crystal & space group & case & experimental value & theory & remark & result \\
\hline
La$_6$In$_2$Sb & - & (10$\bar{1}$0)-cut slab, about 8 Å thick (on the ordered crystal's own axes), with Al for the outermost In & - & r²SCAN & - & calculated bandgap 0.00 eV \\
beta-trisilicon tetranitride & - & $\mathrm{Pb_{Si}}$ center, 8.33% Pb & undoped Si3N4 (amorphous): band gap = 5.0 eV (298 K) & B3PW91 & - & calculated max. energy gap near E$_F$ 4.446 eV; calculated energy of the lowest unoccupied state relative to the highest occupied state 4.446 eV \\
tetradymite-type Sb2SeTe2 & R-3m & Au substituting for Sb, 1 in 14 & - & r²SCAN+rVV10 & - & a-axis length 4.178 Å; unit-cell parameter c 30.44 Å; mean distance between the dopant and its 6 nearest neighbours 3.308 Å; per-atom volume change ΔV/V$_0$ -0.914 % \\
tetragonal Ir$_3$Ga$_2$Al & P4/mmm & (110) slab, 8.5 Å film & - & optB88-vdW & doubtful & N(E) within ~0.2 eV of E$_F$ 0.458 states/eV per atom \\
Sc2AlSi2 & Immm & neutral Si vacancy, 40-atom cell & - & r²SCAN & - & average displacement of first-nearest-neighbor atoms away from the defect site -0.097 Å; largest host-atom relaxation distance 0.190 Å \\
rhombohedral SrNi$_4$O$_8$ & R$\bar{3}$m & $\mathrm{Sn_{Ni}}$ center (site 1 of 2), 1 in 8 & - & PBEsol & - & energy of substitution -1.99 eV \\
orthorhombic copper zinc silicon selenide & - & $\mathrm{Ge_{Zn}}$ center, 1 in 4 & - & SG4 & - & energy of substitution 1.46 eV \\
tetragonal MoCuAl$_4$ & P4/mmm & (101) slab, 13.5 Å film & - & r²SCAN+SOC & doubtful: the cells may differ in a second way, such as a distortion that only some of them made, so their differences needn't come from the stated change & N(E) within ~0.2 eV of E$_F$ 0.505 states/eV per atom \\
Hg2Zn3Se4Te & Imm2 & (010) surface, 6.3 Å film & - & PBEsol & - & CBM depth below vacuum 4.25 eV \\
Mn5Si & P4/mmm & - & - & PBEsol & - & lowest ω$_{opt}$(Γ) (< 0 if imaginary) 155.1 1/cm \\
LaPdRh3Hg & R3m & - & - & PBEsol+SOC & doubtful: it includes the strain energy of another functional's geometry & alloy formation enthalpy from the F$\bar{4}$3m parent compounds LaPd$_4$Hg and LaRh$_4$Hg 26.74 meV per atom \\
Ca2Pd2Au3 & C2/m & (001) surface, 6.4 Å film & - & SevenNet-l3i5 (machine-learned potential) & - & surface formation energy 0.75 J m-2 \\
tetragonal SrCaBi$_6$ & P4/mmm & $\mathrm{V_{Ca}}^{0}$ center, 32-atom cell, from the pure elements & - & PBEsol & doubtful & formation enthalpy 2.00 eV \\
W3Mo3Al2 & R32 & - & - & HISS & - & N(E) within ~0.2 eV of E$_F$ 0.345 states/eV per atom \\
tetragonal Rh$_3$Pd & I4/mmm & (100) slab, 5.7 Å film & - & r²SCAN+rVV10 & - & work function 5.11 eV \\
trigonal MgZr$_6$Bi$_2$ & P31m & $\mathrm{V_{Bi}}^{0}$ center, 27-atom cell & - & PBEsol & - & N(E) within ~0.4 eV of E$_F$ 0.989 states/eV per atom \\
hexagonal Ti$_2$PtCuAl$_2$ & P$\bar{6}$m2 & - & - & r²SCAN+SOC & doubtful: it includes the strain energy of another functional's geometry & formation energy per atom -0.64 eV/atom \\
trigonal magnesium carbonate & P321 & $\mathrm{C_{i}}^{0}$ center, 45-atom cell, from the pure elements & - & MACE-MPA-0 (machine-learned potential) & doubtful: the cell isn't fully relaxed & formation enthalpy 4.73 eV \\
tetragonal ScCoFeGe$_2$ & I$\bar{4}$m2 & (100) slab, 3.9 Å film & - & LDA & doubtful & work function 4.37 eV \\
Cs2N3Br & P4/mbm & - & - & PBEsol & - & average volume per atom 26.7 Å³ per atom \\
trigonal Cu$_2$Al$_3$ & P$\bar{3}$m1 & (11$\bar{2}$0) slab, 6.1 Å film & - & LDA & doubtful: it includes the strain energy of another functional's geometry & surface formation energy 1.39 J m-2 \\
CoPtSe$_4$ & - & $\mathrm{Al_{Co}}$ center in a sheet, 1 in 6 & - & SevenNet-l3i5 (machine-learned potential) & - & energy of substitution -1.45 eV \\
SrScCuTe3 & P21/m & (010) surface, 6.3 Å film & - & PBEsol & - & surface formation energy 0.67 J m-2 \\
tetragonal Nb$_4$N$_5$ & I4/m & $\mathrm{Hf_{Nb}}$ center, 25% Hf & - & HSE06 & - & N(E) within ~0.4 eV of E$_F$ 0.136 states/eV per atom \\
orthorhombic WAs & Pnma & - & - & PBEsol & - & N(E) within ~0.4 eV of E$_F$ 0.526 states/eV per atom \\
Ba2CuSi3 & Fmmm & - & - & r²SCAN & - & formation energy per atom -0.50 eV/atom \\
tetragonal BaFeRhAs$_2$ & I$\bar{4}$m2 & - & - & r²SCAN+rVV10 & - & N(E) within ~0.4 eV of E$_F$ 0.514 states/eV per atom \\
monoclinic Sc$_4$AsSbBi$_2$ & P2/m & $\mathrm{Sn_{Bi}}$ center (site 1 of 2), 1 in 8 & - & HSE06 & doubtful: it includes the strain energy of another functional's geometry & energy of substitution 0.88 eV \\
tetragonal CaPtSiGe$_2$ & I4mm & (100) slab, 13.1 Å film & - & LDA & - & N(E) within ~0.2 eV of E$_F$ 0.352 states/eV per atom \\
rhombohedral Hf$_2$V$_3$Pt & R$\bar{3}$m & $\mathrm{Pt_{V}}^{0}$ center, 24-atom cell, from the pure elements & - & r²SCAN+rVV10+SOC & - & formation enthalpy -1.42 eV \\
rhombohedral MnPt$_2$Sn$_4$ & R$\bar{3}$m & $\mathrm{Co_{Pt}}$ center, 1 in 8 & - & PBEsol & - & N(E) within ~0.4 eV of E$_F$ 0.414 states/eV per atom; spin polarization near the Fermi level -12.66 %; net μ$_{spin}$ per cell 13.62 μ_B; highest spin magnetic moment among all atomic sites 3.435 μ_B \\
lanthanum cerium copper oxide (La3CeCu2O8) & Amm2 & - & - & PBEsol & - & average distance from Ce to its 4 nearest neighbors 2.257 Å \\